DFT results

compound & case & method & result \\
\hline
an intermediate of the gas-phase silylation Ni(CH2CHCH2)Cp + Si2Cl6 → Ni(SiCl3)Cp + SiCl3CH2CHCH2 & singlet, whose only reacting bonds are the old Ni-C and the new Ni-Si & ωB97X-D3(BJ) & Si-C bond distance (bond that forms during the reaction) 2.85 Å; Mayer bond order for the silicon–carbon bond established in the course of the reaction 0.10 \\
intermediate in the aqueous cleavage of the Si-C bond of Si(OH)F2-CH3 (a cluster model of a low-k organosilicate) by two HF & 3 further explicit waters, etchant at 1 mol/L, its parts already together, associative path; at this point: adduct & B3LYP-D4/C-PCM & r(Si–C_leaving) 1.892 Å \\
reactant complex of the gas-phase ligand exchange B(CH3)3 + SiH3N(CH3)2 → B(CH3)2(N(CH3)2) + SiH3CH3 & singlet & ωB97X-D3(BJ) & Si-C bond distance (bond that forms during the reaction) 3.03 Å; Mayer bond order for the silicon–carbon bond established in the course of the reaction 0.04 \\